First-principles data

crystal; space group; method; result
C2SnZr4; Cmcm; r²SCAN; formation energy -0.79 eV per atom
molybdomenite (O3PbSe); -; r²SCAN; electron effective mass 0.54 electron masses
La2PdSe3; Pnma; r2SCAN+rVV10; "electron mass (along b) 0.67 m_e; electron mass (along a) 1.4 m_e; electron mass (along c) 2.1 m_e"
Cu2RhSc3; P-3m1; r²SCAN; "wavelength (dip in reflectance) 470 nm; reflectance (dip in reflectance) 31 %"
Au3Ga2; Pnma; r²SCAN; volume 18.0 Å³ per atom
MgZn2-type DyRe2; -; r²SCAN; "elastic constant (C11) 308 GPa; elastic constant (C12) 181 GPa; elastic constant (C13) 164 GPa; elastic constant (C33) 316 GPa; elastic constant (C44) 35.4 GPa"
La8NS3Se4; R-3m; r2SCAN+rVV10; "plasma frequency 2.44 eV; rms Fermi velocity 3.60 ×10⁵ m/s; resistivity times mean free path 32.8 ×10⁻¹⁶ Ω m²; lowest plasma frequency 2.27 eV; highest plasma frequency 2.52 eV; resistivity times mean free path along best axis 31.6 ×10⁻¹⁶ Ω m²"
Cs2TlNbS4; C2/m; r2SCAN+rVV10; "mean Bader basin volume (Cs) 39.2 Å³; mean Bader basin volume (Tl) 29.9 Å³; mean Bader basin volume (Nb) 14.5 Å³; mean Bader basin volume (S) 36.0 Å³"